First-principles data

N substituting for O near the a-Al2O3/a-In3GaZn2O8 interface (2.4 Å into the amorphous In3GaZn2O8 from interface 1, at a site bonded to 2 Ga + 1 Zn) was studied in HSE (remark: one site in one model; its depth differs with its charge), where its total spin magnetisation in charge state +5 equals 0.00 μB, its nearest-neighbor distance of the N atom, to O, charge state +5 equals 1.177 Å and its IAO charge on the nitrogen atom (q = +5) equals 0.37 e. one Se atom on free-standing graphene with a six-atom hole (one ring) whose 6 rim atoms each carry one H (at the transition state for passing through) was studied in r2SCAN+rVV10, where its total magnetization equals 0.00 μB.